*MoOCl → *MoCl + *O over Mo(111) by optB88-vdW//rev-vdW-DF2 (remark: the same calculation in rev-vdW-DF2 missed its lab check) => activation barrier from the adsorbed reactant 0.76 eV
bond cleavage in adsorbed SiCl2N(C(CH3)(NCH(CH3)2))(CH(CH3)2) yielding the adsorbates iPr-amd and SiCl2 on silicon-terminated NiSi2(111), iPr-amd: N,N'-diisopropylacetamidinate by RPBE//rev-vdW-DF2 => activation barrier from the adsorbed reactant 0.95 eV
*CH2CHCHCHO → *CH2CHCHCO + *H over Rh(211) by rev-vdW-DF2 (remark: this method missed its lab check) => activation barrier from the adsorbed reactant 0.80 eV
reaction Al(Me-amd)(C2H5)2* → Al(C2H5)2* + Me-amd* on Al-terminated RuAl(100), Me-amd: N,N'-dimethylacetamidinate by r²SCAN+rVV10//rev-vdW-DF2 (remark: the same calculation in rev-vdW-DF2 missed its lab check) => activation barrier from the adsorbed reactant 0.96 eV, energy of the transition state relative to the gas-phase reactant -1.14 eV
*CH2C → *CHC + *H over Ru(10-11) by optB88-vdW//rev-vdW-DF2 (remark: the same calculation in rev-vdW-DF2 missed its lab check) => activation barrier from the adsorbed reactant 0.46 eV
splitting of surface-bound AlH2(acac) into AlH2 and acac adsorbates on the CoAl(110) surface terminated by aluminum and cobalt, acac: acetylacetonate by RPBE//rev-vdW-DF2 (remark: a much lower path may exist) => activation barrier from the adsorbed reactant 2.89 eV, energy of the transition state relative to the gas-phase reactant 0.37 eV
loss of one Cl atom from adsorbed AlBrCl2 to the surface, forming AlBrCl* and Cl*, on Al-terminated Al3Ta(110) by optB88-vdW//rev-vdW-DF2 (remark: the same calculation in rev-vdW-DF2 missed its lab check) => activation barrier from the adsorbed reactant 0.50 eV, energy of the transition state relative to the gas-phase reactant -1.85 eV
decomposition of chemisorbed or physisorbed AlI3 to surface-bound AlI2 and I on Al/Sc-terminated Al3Sc(111) by r²SCAN+rVV10//rev-vdW-DF2 (remark: the same calculation in rev-vdW-DF2 missed its lab check) => activation barrier from the adsorbed reactant 0.18 eV, energy of the transition state relative to the gas-phase reactant -2.35 eV
reaction CH3CH2CH2C* → CH3CH2CHC* + H* on Si-terminated ZrSi2(021) (axes c < a < b) by optB88-vdW//rev-vdW-DF2 (remark: the same calculation in rev-vdW-DF2 missed its lab check) => activation barrier from the adsorbed reactant 0.77 eV
the reaction CC(CF3)O* → CF3CO* + C* on Ir(211) by r²SCAN+rVV10//rev-vdW-DF2 (remark: the same calculation in rev-vdW-DF2 missed its lab check) => activation barrier from the adsorbed reactant 1.00 eV
loss of one H atom from adsorbed SiHCl2 to the surface, forming SiCl2* and H*, on Si-terminated CoSi2(111) by RPBE//rev-vdW-DF2 => activation barrier from the adsorbed reactant 0.33 eV
reaction Rh(CH3C(O)CHC(CH2)O)(acac)* → Rh(acac)* + CH3C(O)CHC(CH2)O* on Si-terminated MnP-type RhSi(011) (axes b < a < c), acac: acetylacetonate by RPBE//rev-vdW-DF2 (remark: the surface itself rearranges; the saddle is mainly another motion than the bond's breaking) => activation barrier from the adsorbed reactant 0.21 eV